r²SCAN+rVV10 gives a substitutional nickel impurity at the cobalt site in TaCo₂ (Fd3̄m, No. 227) (1 out of 16) (remark: doubtful: it includes the strain energy of another functional's geometry) an energy of substitution of 0.0 eV.
GGA-PBEsol gives a substitutional arsenic impurity at the silicon site (next to 2 Ge and 2 Si) in ordered Si₀.₇₅Ge₀.₂₅ (P4̄m2, No. 115) (1 out of 24) an energy of substitution of 0.4 eV.
GGA-PBE predicts that a substitutional phosphorus impurity at the carbon site (next to 4 Si) in NbSi₄C₅ (Cm, No. 8) (1 out of 25) (remark: doubtful: it includes the strain energy of another functional's geometry) has an energy of substitution of 0.8 eV.
GGA-PBE predicts that Bi substituting for Ti (site 3 of 3) in Ba2SrTi3O9 (P3m1) (1 in 6) has an energy of substitution of 7.5 eV.
SevenNet-0 (machine-learned potential) gives Se substituting for As in FeAsS (P21/c) (1 in 12) an energy of substitution of 0.2 eV.
PBE+D3(BJ) predicts that a substitutional bismuth impurity at the tellurium site in moncheite (PtTe₂) (1 out of 18) has an energy of substitution of 0.1 eV.
MACE-MPA-0 (machine-learned potential) gives a substitutional carbon impurity at the nitrogen site (site 2 of 3) in B₂NP (Cm, No. 8) (1 out of 6) an energy of substitution of 1.4 eV.
DFT-LDA gives a substitutional bismuth impurity at the tin site in ordered Sn₀.₂₅Si₀.₂₅Ge₀.₅ (R3m, No. 160) (biaxial ε∥ = +3% in (0001) ({111} in cubic indices), 1/7 substitution) (remark: doubtful: it includes the strain energy of another functional's geometry) an energy of substitution of 0.7 eV.
DFT-LDA predicts that a substitutional gallium impurity at the germanium site in rutile GeO₂ (1 out of 8) (remark: doubtful: it includes the strain energy of another functional's geometry) has an energy of substitution of 0.9 eV.
GGA-PBE predicts that Bi substituting for Sn in SnGe2 (P-3m1) (1 in 8) has an energy of substitution of 0.5 eV.
PET-OMat-S (machine-learned potential) predicts that Si substituting for C (site 1 of 2) in Nb2TiC3 (C2/m) (1 in 15) has an energy of substitution of 2.6 eV.
r²SCAN+D3(BJ) gives a substitutional selenium impurity at the sulfur site (4-fold site) in Cs₂S₃ (Cc, No. 9) (1 out of 18) (remark: doubtful: it includes the strain energy of another functional's geometry) an energy of substitution of 0.1 eV.
GGA-PBEsol predicts that a substitutional iron impurity at the manganese site in rutile MnF₂ (P4₂/mnm, No. 136) (1 out of 8) has an energy of substitution of 1.2 eV.
AM05 gives a substitutional bismuth impurity at the silicon site in TiSiO₄ (F4̄3m, No. 216) (1 out of 4) (remark: doubtful: it includes the strain energy of another functional's geometry) an energy of substitution of 7.1 eV.
r²SCAN+D3(BJ) predicts that a substitutional arsenic impurity at the tellurium site (site 2 of 6) in InSb₃Te₆ (R3m, No. 160) (1 out of 24) has an energy of substitution of 0.6 eV.
GGA-PBE gives a substitutional phosphorus impurity at the oxygen site in Mg₃O₂Se (P3̄m1, No. 164) (1 out of 8) (remark: doubtful) an energy of substitution of 4.2 eV.
PBE+D3(BJ) gives a substitutional arsenic impurity at the tellurium site in Pt₂S₂SeTe (Pm, No. 6) (1 out of 4) an energy of substitution of 0.1 eV.
PBE+D4 gives a substitutional carbon impurity at the boron site in LaB₆ (Pm3̄m, No. 221) (1 out of 24) (remark: doubtful: it includes the strain energy of another functional's geometry) an energy of substitution of 1.4 eV.
GGA-PBE predicts that substitutional phosphorus (site 1 of 2) in ST12 Ge (1 out of 24) (remark: doubtful) has an energy of substitution of 0.3 eV.
PW91 gives a substitutional boron impurity at the silicon site (next to 4 Si) in ordered Sn₀.₁₂₅Si₀.₈₇₅ (P4̄3m, No. 215) (1 out of 28) (remark: doubtful: it includes the strain energy of another functional's geometry) an energy of substitution of 0.8 eV.
PBEsol+D3(BJ) predicts that a substitutional oxygen impurity at the nitrogen site (site 6 of 8) in Zn₄Si₃GeN₈ (P1, No. 1) (1 out of 16) (remark: doubtful: it includes the strain energy of another functional's geometry) has an energy of substitution of 0.6 eV.
r²SCAN predicts that a substitutional strontium impurity at the actinium site in Ac₂ZnPb (Fm3̄m, No. 225) (1 out of 16) has an energy of substitution of -0.1 eV.
r²SCAN predicts that Hg substituting for Ag in CsKAgScCl6 (F-43m) (1 in 4) (remark: doubtful) has an energy of substitution of 1.3 eV.
PET-OMat-S (machine-learned potential) predicts that a substitutional bismuth impurity at the niobium site in NbWS₄ (P6̄m2, No. 187) (1 out of 4) (remark: doubtful: it includes the strain energy of another functional's geometry) has an energy of substitution of 5.3 eV.